Simulation summary

A 2D slab of BiGeSbSe4 was studied in LDA (remark: without LO-TO splitting), where its top zone-centre optical mode equals 217 cm-1.

Within vdW-DF-C09, HfVN2 (Pmmn) (remark: without LO-TO splitting) is found to have a top zone-centre optical mode of 701 cm-1.

Within r²SCAN, In2GaP3 (Imm2) (-2.4% uniaxial strain along [001], other dimensions held) (remark: without LO-TO splitting) is found to have a top zone-centre optical mode of 377 cm-1.

Within PET-MAD-S 1.6 (machine-learned potential), N4NbSi2Zr (Cmmm) (remark: without LO-TO splitting) is found to have a top zone-centre optical mode of 629 cm-1.